Calculated properties

According to DFT (PBE), AlCo (P4/mmm) (remark: doubtful: it includes the strain energy of another functional's geometry) has a mixing energy relative to Al and Co in the Fm-3m structure of -608.9 meV/atom.